Simulation summary

r²SCAN+rVV10 run on In3Te (Imma) finished: nearest neighbours (In–Te) = 2.98 Å, nearest neighbours (In–In) = 3.04 Å
r2SCAN run on Ba6NiAu3 (P21/c) finished: computed band gap with spin-orbit coupling = 0.00 eV